Calculated properties

Al4Sb3As in P-43m, interstitial ruthenium (Ru(i)), chemically ordered alloy
functional: r²SCAN+rVV10
ruthenium Bader net charge at a total defect charge of +2: -0.42 e
ruthenium Bader net charge at a total defect charge of +1: -0.53 e
ruthenium Bader net charge at a total defect charge of 0: -0.65 e
ruthenium Bader net charge at a total defect charge of -1: -1.34 e

cubic Sc2O3 in Ia-3, ruthenium substitutional on scandium (Ru(Sc)), site 8a, first coordination shell 6 × O, average site–O distance 2.12 Å
functional: r²SCAN
ruthenium Bader net charge at a total defect charge of +4: 2.34 e
ruthenium Bader net charge at a total defect charge of +3: 2.27 e
ruthenium Bader net charge at a total defect charge of +2: 2.16 e
ruthenium Bader net charge at a total defect charge of +1: 1.88 e
ruthenium Bader net charge at a total defect charge of 0: 1.51 e
ruthenium Bader net charge at a total defect charge of -1: 1.11 e

Ge4Se3S in P-1, interstitial ruthenium (Ru(i)), chemically ordered alloy
functional: r²SCAN+rVV10
ruthenium Bader net charge at a total defect charge of +2: 0.10 e
ruthenium Bader net charge at a total defect charge of +1: 0.05 e
ruthenium Bader net charge at a total defect charge of -1: -0.02 e
ruthenium Bader net charge at a total defect charge of -2: -0.11 e